Calculated properties

Calculations on the Cl_{O}–Mg_{Zr} center in baddeleyite (ZrO₂) (charge -2, spin 1/2, on the O site with 3 Zr at a mean 2.09 Å, about C1 symmetry, nucleus: Zr with 7 O at 2.03 to 2.28 Å, 3.98 Å from the atom with the most spin) with r²SCAN on HSE06 geometries (remark: hardly checked against measurements for such a metal; the orbital term is left out, and may be large; the isotropic part lacks core polarization; in a test radical the isotropic part was over 25% off the all-electron value) yield a Zr-91 spin-dipolar hyperfine constant A_dip (A∥ = A_iso + 2A_dip) of 0.95 MHz.